{"formula": "Ga4HfSc3Ta4", "sg": "I4mm, #107", "case": "-4.5% uniaxial strain along [100], other dimensions held", "xc": "r2SCAN", "lowest optical phonon at the zone centre (negative if imaginary) [cm⁻¹]": 46.28}
{"formula": "GaInTe3", "sg": "Cmc21, #36", "xc": "PET-MAD-S 1.6+D3(BJ) (machine-learned potential)", "lowest optical phonon at the zone centre (negative if imaginary) [cm⁻¹]": 26.81}
{"formula": "Al3CoGe2Sc3", "sg": "P-62m, #189", "xc": "PBEsol", "elastic constant C33 [GPa]": 200.9, "elastic constant C44 [GPa]": 107.1, "Poisson's ratio (Hill average)": 0.193, "longitudinal speed of sound in a polycrystal [km/s]": 6.878, "transverse speed of sound in a polycrystal [km/s]": 4.242, "elastic Debye temperature [K]": 547.5}
{"formula": "AcClS", "sg": "F-43m, #216", "case": "+1% biaxial strain in the (111) plane, other dimensions held", "xc": "HSE06", "calculated band gap [eV]": 4.74}
{"formula": "B2 cobalt monoaluminide", "sg": "Pm-3m, #221", "xc": "PBEsol+DMFT", "largest lasting moment of a d shell in the paramagnet [μB]": 0.146, "largest instantaneous moment of a d shell [μB]": 1.314, "mass enhancement of the quasiparticles": 1.381}
{"formula": "LaPRh2Si2", "sg": "I4/mmm, #139", "xc": "MACE-MPA-0 (machine-learned potential)", "lowest optical phonon at the zone centre (negative if imaginary) [cm⁻¹]": -68.17}
{"formula": "In7NP6", "sg": "I-4m2, #119", "xc": "GFN1-xTB (tight binding)", "volume [Å³ per atom]": 25.2}
{"formula": "Cu10GeSn", "sg": "C2/m, #12", "case": "at 1.5 GPa", "xc": "HSE06", "density of states within about 0.4 eV of the Fermi level [states/eV per atom]": 0.218}
{"formula": "PtRh2Ru", "sg": "I4/mmm, #139", "xc": "PBEsol", "lowest optical phonon at the zone centre (negative if imaginary) [cm⁻¹]": 169.1, "resistivity from phonons at 300 K (in the basal plane) [μΩ cm]": 6.845, "resistivity from phonons at 300 K (along c) [μΩ cm]": 10.14, "electron-phonon coupling constant λ": 0.385, "electrons' mean free path at 300 K [nm]": 6.649}
{"formula": "Ga3AsS2", "sg": "Immm", "xc": "SevenNet-0 (machine-learned potential)", "remark": "doubtful: it relaxed to a cell whose proportions differ from the given one's by over 8%", "lowest optical phonon at the zone centre (negative if imaginary) [cm⁻¹]": -137.5}
{"formula": "Cu2Ga3La", "sg": "P6/mmm, #191", "case": "+1.6% biaxial strain in the (10-10) plane", "xc": "HSE06", "density of states within about 0.2 eV of the Fermi level [states/eV per atom]": 0.239, "energy relative to the unstrained cell [meV/atom]": 4.371, "mean in-plane stress, positive in tension [GPa]": 2.575}
{"formula": "SSe3Zn4", "sg": "P3m1, #156", "xc": "PBEsol", "lowest optical phonon at the zone centre (negative if imaginary) [cm⁻¹]": 43.07}